Simulation summary

At the DFT (r2SCAN) level, Al2B4As3P3 (#8) shows a mixing enthalpy with respect to P3m1 AlB2As3 and P3m1 AlB2P3 of 8.110 meV/atom.